When an oxygen vacancy defect (Vac_O) in trigonal MoAgSbO6 (P-31c) is calculated with HSE06 hybrid DFT (remark: further charges may be stable; The perfect crystal gains by a distortion that a defect or a carrier set off in another calculation, so it is probably unstable at 0 K, and these numbers are for the undistorted form), the transition level above valence band (+2/0) is 0.75 eV and the transition level below conduction band (+2/0) is 0.59 eV.